formula & space group & system & theory & remark & result \\
\hline
monoclinic PbSnSSe & #8 & (010) slab, d_slab = 10.6 Å & LDA & - & conduction band minimum below the vacuum level 4.11 eV \\
CdHg3Te4 & P-4m2 & Au substituting for Hg (site 2 of 2), 1 in 12 & PET-OMAD-S+D3(BJ) (machine-learned potential) & - & substitutional energy 0.69 eV \\
BaPd2Al5 & Immm & (010) surface, 18.3 Å film & HSE06 & - & N(E) within ~0.2 eV of EF 0.311 states/eV per atom \\
monoclinic SrCaCo4GaB3 & #5 & - & SCAN+rVV10 & - & N(E) within ~0.4 eV of EF 0.308 states/eV per atom \\
rhombohedral CoNiCu6 & #160 & (11-20) slab, d_slab = 5.0 Å & r2SCAN & - & γ_surf 2.00 J/m² \\
Ga3Al2BAs6 & P3m1 & neutral As vacancy (site 2 of 6), 48-atom cell, from the pure elements & optB88-vdW & doubtful: it includes the strain energy of another functional's geometry & E_form 3.36 eV \\
tetragonal Pt5InBi & #123 & neutral V_In, 28-atom supercell, referenced to the pure elements & PET-MAD-S 1.6 (machine-learned potential) & - & E_form 2.73 eV \\
monoclinic YRuPbSi & #11 & - & HSEsol & - & N(E) within ~0.4 eV of EF 0.282 states/eV per atom \\